{"compound": "Li3CoGa3O8", "space_group": "R-3m", "method": "HSE06 hybrid DFT", "computed band gap E_g [eV]": 3.23}
{"compound": "Sc₆BTe₅", "space_group": "C2/m", "method": "r2SCAN meta-GGA", "boron electric field gradient (V_zz) [×10²¹ V/m²]": 0.06, "B quadrupolar asymmetry parameter η_Q": 0.58, "magnitude of the B quadrupole coupling constant [MHz]": 0.055, "highest nuclear quadrupole resonance frequency of boron [MHz]": 0.029}
{"compound": "Ti₂TaAl₃", "space_group": "Cmmm", "method": "r2SCAN meta-GGA", "ΔE_f [eV/atom]": -0.40}
{"compound": "FeRh₆Ir", "space_group": "P4/mmm", "method": "r2SCAN meta-GGA", "Fe 3d contribution to N(E_F) in states per eV per Fe atom": 0.40, "Rh 4d contribution to N(E_F) in states per eV per Rh atom": 0.78, "Ir 5d contribution to N(E_F) in states per eV per Ir atom": 1.02}
{"compound": "Cs₂GdYO₄", "space_group": "P-3m1", "method": "r2SCAN shifted to the HSE06 gap", "ordinary refractive index at 589 nm": 1.98, "refractive index along the c axis at 589 nm": 1.93}
{"compound": "Na₃Cr₂TiS₆", "space_group": "C2/m", "method": "r2SCAN meta-GGA", "b-axis hole effective mass [mₑ]": 2.8, "effective hole mass along a direction 3° from the a axis [mₑ]": 45}
{"compound": "BaMg₂IrAl", "space_group": "P4/mmm", "method": "r2SCAN meta-GGA", "B/G": 1.87, "speed of sound (longitudinal) [km/s]": 4.41, "speed of sound (transverse waves) [km/s]": 2.47, "mean acoustic wave velocity [km/s]": 2.75, "Debye temperature [K]": 279, "minimum lattice thermal conductivity [W/mK]": 0.60}
{"compound": "CaMg₄S₅", "space_group": "C2/m", "method": "r2SCAN meta-GGA", "compression modulus [GPa]": 74}